Simulation summary

the reaction Ru(C6H6)(chd)* → Ru(C6H6)* + chd* on Ru(10-15) precovered with 5.9 NH per nm² (1.69 nm² cell, chd: 1,3-cyclohexadiene) was studied in RPBE//rev-vdW-DF2 (remark: the barrier may be far too high, as the path may not begin at the reactant's lowest pose; the layer rearranges into a higher form than its reference, and a lower one may exist; the search may have missed a lower arrangement of the layer; DFT didn't follow the whole path), where its energy of the transition state relative to the gas-phase reactant equals 2.00 eV.
the reaction MoCp(CO)2(NO)* → Mo(cyclo[CCHCHCHCH])(CO)2(NO)* + H* on Mo(321) precovered with 10.8 NH per nm² (1.67 nm² surface supercell) was studied in RPBE//rev-vdW-DF2 (remark: the barrier may be far too high, as the path may not begin at the reactant's lowest pose), where its energy of the transition state relative to the gas-phase reactant equals 1.82 eV.